Calculated properties

electron-impact ion-pair formation of Mg⁺ and Br⁻ from gas-phase MgBr / B2GP-PLYP-D3(BJ)//ωB97X-D3(BJ) (remark: not checked against measurements) / thermochemical threshold Eth(0 K): 6.97 eV
gas-phase dissociative electron attachment e⁻ + MgEtCl → MgCl⁻ + C2H5 / PBE0-D3(BJ)//ωB97X-D3(BJ) (remark: not checked against measurements) / thermochemical threshold Eth(0 K): 0.73 eV
gas-phase dissociative electron attachment e⁻ + ZnEt(SH) → Zn(SH)⁻ + C2H5 / CCSD(T)//ωB97X-D3(BJ) (remark: not checked against measurements) / thermochemical threshold Eth(0 K): 1.23 eV
the gas-phase dissociative ionization e⁻ + SnCl4(NHMe2) → SnCl3(NHMe2)⁺ + Cl + 2 e⁻ / r2SCAN-D4//ωB97X-D3(BJ) (remark: not checked against measurements) / thermochemical threshold Eth(0 K): 10.12 eV